{"compound": "gas-phase oxidative addition Ru(C2H5)Cp(CO) + HBr → RuH(C2H5)CpBr(CO)", "method": "ωB97X-D3(BJ)", "remark": "a species has a lower, rearranged form", "net atomic charge of Ru in the product from Hirshfeld population analysis [e]": 0.36}